First-principles data

When the reaction Ru(dmpd)* + H2 → RuH(dmpd)* + H* (with that H on an atom that held the fragment) on amorphous SiO2 with 4.1 OH per nm², carrying the product of O-H* + Ru(dmpd)2 → O-Ru(dmpd)* + Hdmpd (1.45 nm² cell, gas at 10 Pa) is calculated with transition-state theory on HSE06-D3(BJ)//r2SCAN+rVV10 (remark: not checked against measurements; one patch of a glass that a learned potential made; the precursor's own reaction is doubtful; the product can fall back, so it assumes a further step that takes 1 s; the slab has a lower form), the log₁₀ of the net reaction rate per surface site (s⁻¹) at 150 °C, side reactions ignored is -10.8, the log₁₀ of the net reaction rate per surface site (s⁻¹) at 250 °C, side reactions ignored is -10.8, the log₁₀ of the net reaction rate per surface site (s⁻¹) at 350 °C, side reactions ignored is -10.7 and the log₁₀ of the net reaction rate per surface site (s⁻¹) at 450 °C, side reactions ignored is -10.7.